AM05 predicts that V3Pd (space group Pm-3m) has a DOS near E_F (about ±0.2 eV) of 1.605 states/eV per atom and a ⟨v_F⟩ of 2.764 10⁵ m/s.

hybrid DFT (HSE06) predicts that intermetallic YMn3Ga9 (space group C2/m, no. 12) (+3% uniaxial strain along [001], other dimensions held) has a DOS near E_F (about ±0.4 eV) of 0.322 states/eV per atom, a spin polarisation in the vicinity of the Fermi level of -23.89 % and a largest single-site spin moment (m_max) of 3.643 μB.